{"formula": "ordered PtS₁.₅Se₀.₅", "case": "atomically thin sheet", "xc": "SCAN+rVV10", "EA [eV]": 4.49}
{"formula": "Zr₃IrRh₂Zn₃", "sg": "P6̄2m", "xc": "PET-OMAD-S (machine-learned potential)", "modulus of rigidity (Hill average) [GPa]": 46.89, "E_Hill [GPa]": 127.3, "C11 [GPa]": 228.9, "C12 [GPa]": 134.9, "C13 [GPa]": 129.0, "C33 [GPa]": 150.2}
{"formula": "(100)-oriented dicopper tin trisulfide surface", "sg": "Cmc2₁", "case": "11.4 Å film", "xc": "LDA", "EA [eV]": 4.89}
{"formula": "Cu2SiSSe2", "sg": "Cmc21", "xc": "PBEsol", "hole effective mass m_h* harmonically averaged over directions [m_0]": 0.618, "modulus of rigidity (Hill average) [GPa]": 32.35, "E_Hill [GPa]": 85.52, "Poisson's ratio ν_H in the Hill approximation": 0.322, "v_L (polycrystal) [km s⁻¹]": 4.979}
{"formula": "Sc10As3Se3", "sg": "P31m", "case": "neutral Sc vacancy (15-fold site), 48-atom cell, from the pure elements", "xc": "r2SCAN", "energy of formation [eV]": 1.62}
{"formula": "Ag8Sb", "sg": "I4/mmm", "case": "(100) surface, 17.4 Å film", "xc": "r2SCAN+SOC", "remark": "doubtful: it includes the strain energy of another functional's geometry", "E_surf [J m-2]": 0.95}
{"formula": "Ta7WC4", "sg": "Pm", "xc": "LDA", "N(E) within ~0.4 eV of E_F [states/eV per atom]": 0.323}
{"formula": "Gd2Pd2In", "sg": "P4/mbm", "xc": "PBEsol+SOC", "magnetic moment per atom [μB per atom]": 2.82}
{"formula": "Mo₂W₂Pd₇Pt", "sg": "Pmm2", "xc": "PBEsol", "calculated band gap [eV]": 0.00}
{"formula": "(110)-oriented BaMg₃ surface", "sg": "Fm3̄m", "case": "11.0 Å film", "xc": "HSE06", "calculated band gap [eV]": 0.00}
{"formula": "La₂Ti₂SiO₉", "sg": "C2/m", "case": "vanadium replacing Ti (site 1 of 2), 1 in 4", "xc": "AM05", "remark": "doubtful", "M_tot per cell [μB]": 1}
{"formula": "TiFe2Zn20", "sg": "Fd-3m", "xc": "PBEsol", "volume [Å3/atom]": 13.7}